First-principles data

| crystal | symmetry | method | result |
|---|---|---|---|
| Rb7Fe2F11 | C2/m | r2SCAN+U | E_f -2.79 eV per atom |
| Sc2Pd | P-62m | PBE | crystallographic density Dx 5.19 g/cm3; energy above the convex hull of competing phases 67 meV atom⁻¹; cohesion energy 4.57 eV per atom; density of states at the Fermi energy 1.32 per eV per atom |
| FeVO3 | R-3 | HSE06 | calculated minimum direct band gap 1.86 eV; crystallographic density Dx 5.11 g/cm3 |
| ThPt2Cu | P63/mmc | r2SCAN | E_f -0.93 eV per atom |
| CaAu2Ge2 | I4/mmm | r2SCAN | magnetization M 0.00 μ_B/atom |
| Np3Rh4Ge4 | Immm | r2SCAN | volume 18.4 Å^3/atom |
| Lu2Pd2In | P4/mbm | r2SCAN | volume 20.8 Å^3/atom |
| CsHgIrF6 | Imma | HSE06 | calculated Eg 2.44 eV |